Simulation summary

r2SCAN meta-GGA predicts that NbAl$_{12}$ (Im$\bar{3}$, No. 204) has a density of 3.12 g/cm³, an energy above competing phases of 84 meV/atom, a cohesive energy of 3.87 eV/atom and a states at Fermi level of 0.53 per eV per atom.